{"compound": "CaPbHf2O6", "space_group": "P4/mmm", "method": "SCAN", "conduction-band effective mass [m_e]": 0.70}
{"compound": "Be2YN2Cl", "space_group": "P-6m2", "system": "on the lattice of Be2ScN2Cl", "method": "GGA-PBEsol", "conduction-band effective mass [m_e]": 0.95}